Cr₃O₈Zn₂ (P6₃mc) (at 300 K) was studied in r²SCAN+U, where its phonon frequency below which 50% of the heat is carried equals 75 1/cm and its phonon frequency below which 90% of the heat is carried equals 203 1/cm.

olivine-type Mg2SiS4 (Pnma) (at 600 K) was studied in DFT-r2SCAN, where its phonon frequency below which 50% of the heat is carried equals 68 1/cm and its phonon frequency below which 90% of the heat is carried equals 173 1/cm.

melilite-type Eu₂MgO₇Si₂ (at 300 K) was studied in DFT-r2SCAN, where its phonon frequency below which 50% of the heat is carried equals 41 1/cm and its phonon frequency below which 90% of the heat is carried equals 337 1/cm.

Within r²SCAN+rVV10, C₆H₄Cl₂N₂NiO (P2/c) (at 300 K) is found to have a phonon frequency below which 50% of the heat is carried of 59 1/cm and a phonon frequency below which 90% of the heat is carried of 172 1/cm.

Within DFT-r2SCAN, AlO₆ScW (P3̄1c) (at 300 K) is found to have a phonon frequency below which 50% of the heat is carried of 69 1/cm and a phonon frequency below which 90% of the heat is carried of 206 1/cm.

Cl₉Cs₃Sc₂ (R3̄c) (at 300 K) was studied in r²SCAN+rVV10, where its phonon frequency below which 50% of the heat is carried equals 29 1/cm and its phonon frequency below which 90% of the heat is carried equals 147 1/cm.

Within r²SCAN+rVV10, ordered Ga₀.₅Al₀.₅Sb (I4̄2d) (at 600 K) is found to have a phonon frequency below which 50% of the heat is carried of 33 1/cm and a phonon frequency below which 90% of the heat is carried of 75 1/cm.

O₃TiTl₂ (Pnma) (at 300 K) was studied in DFT-r2SCAN, where its phonon frequency below which 50% of the heat is carried equals 33 1/cm and its phonon frequency below which 90% of the heat is carried equals 374 1/cm.

Within r²SCAN+U, β-FeNaO₂ (at 300 K) is found to have a phonon frequency below which 50% of the heat is carried of 64 1/cm and a phonon frequency below which 90% of the heat is carried of 178 1/cm.

Ti2CN (P4/mmm) (at 300 K) was studied in DFT-r2SCAN, where its phonon frequency below which 50% of the heat is carried equals 161 1/cm and its phonon frequency below which 90% of the heat is carried equals 303 1/cm.

Within r²SCAN+U, Cr4OF11 (C2) (at 600 K) is found to have a phonon frequency below which 50% of the heat is carried of 80 1/cm and a phonon frequency below which 90% of the heat is carried of 211 1/cm.

AlIrLaO₆ (P3̄1c) (at 300 K) was studied in DFT-r2SCAN, where its phonon frequency below which 50% of the heat is carried equals 62 1/cm and its phonon frequency below which 90% of the heat is carried equals 166 1/cm.

Within DFT-r2SCAN, YWB4 (Pbam) (at 300 K) is found to have a phonon frequency below which 50% of the heat is carried of 92 1/cm and a phonon frequency below which 90% of the heat is carried of 152 1/cm.

Ba₃C₃N₃Rh (P6₃/m) (at 300 K) was studied in DFT-r2SCAN, where its phonon frequency below which 50% of the heat is carried equals 34 1/cm and its phonon frequency below which 90% of the heat is carried equals 88 1/cm.

Within DFT-r2SCAN, BaCaFeN₂ (C2/m) (at 600 K) is found to have a phonon frequency below which 50% of the heat is carried of 44 1/cm and a phonon frequency below which 90% of the heat is carried of 103 1/cm.

GaO₅SrTa (C2/c) (at 300 K) was studied in DFT-r2SCAN, where its phonon frequency below which 50% of the heat is carried equals 53 1/cm and its phonon frequency below which 90% of the heat is carried equals 255 1/cm.